Computed values

## WTi2C2Si (space group P6_3/mmc)
DFT-HSE06 results
lowest q = 0 optical phonon frequency ν_opt (minus sign if imaginary): 67.14 cm^-1

## HfTi2InB (space group P4/mmm)
BEEF-vdW results
lowest q = 0 optical phonon frequency ν_opt (minus sign if imaginary): 106.2 cm^-1

## ScVB4 (space group P6/mmm)
PET-MAD-S 1.6 (machine-learned potential) results
lowest q = 0 optical phonon frequency ν_opt (minus sign if imaginary): 253.7 cm^-1

## LaCu (space group Cmcm)
BEEF-vdW results
lowest q = 0 optical phonon frequency ν_opt (minus sign if imaginary): 72.74 cm^-1

## SrCu2Cd (space group R-3m)
N12 results
lowest q = 0 optical phonon frequency ν_opt (minus sign if imaginary): 77.33 cm^-1

## Al2PAs (space group Pmc21), +1.5% uniaxial strain along [100]
DFT-PBEsol results
lowest q = 0 optical phonon frequency ν_opt (minus sign if imaginary): 71.49 cm^-1
lattice thermal conductivity at 300 K, averaged over x, y and z: 37.35 W/mK
direction-averaged lattice contribution to the thermal conductivity at 300 K with every element isotopically pure: 37.35 W/mK

## KLiCdTe2 (space group I-4m2)
DFT-PBEsol results
lowest q = 0 optical phonon frequency ν_opt (minus sign if imaginary): 58.14 cm^-1
mean clamped-ion dielectric constant: 6.331
c-axis lattice thermal conductivity at 300 K: 0.514 W/mK
direction-averaged n(0): 2.516

## InGa2Al3As4Sb2 (space group Cm), +1.5% uniaxial strain along [100]
DFT-PBEsol results
lowest q = 0 optical phonon frequency ν_opt (minus sign if imaginary): 40.69 cm^-1

## Ra2ZnSeO6 (space group Fm-3m), on the lattice of Ra2ZnTeO6
DFT-r2SCAN results
remark: doubtful: two programs disagree under PBEsol
lowest q = 0 optical phonon frequency ν_opt (minus sign if imaginary): -98.08 cm^-1

## Na2TlGaSe6 (space group Cm)
PET-OMat-S (machine-learned potential) results
lowest q = 0 optical phonon frequency ν_opt (minus sign if imaginary): 16.18 cm^-1

## La3Y3Bi3Te2Se (space group Cm), at 2 GPa
DFT-PBEsol results
lowest q = 0 optical phonon frequency ν_opt (minus sign if imaginary): 47.22 cm^-1

## Mg3N2 (space group R-3c), at 8 GPa
DFT-r2SCAN results
lowest q = 0 optical phonon frequency ν_opt (minus sign if imaginary): 239.9 cm^-1
lattice thermal conductivity at 300 K, averaged over x, y and z: 21.96 W/mK
lattice thermal conductivity κ⊥ (normal to c) at 300 K: 21.39 W/mK
c-axis lattice thermal conductivity at 300 K: 23.10 W/mK
direction-averaged lattice contribution to the thermal conductivity at 300 K with every element isotopically pure: 23.06 W/mK